First-principles data

Task: estimate the MACE-MPA-0+D3(BJ) (machine-learned potential) result for trigonal Ga₃ScAl₂N₆ in P31m.
Answer: elastic constant C44 80.86 GPa and Poisson's ratio (Hill average) 0.275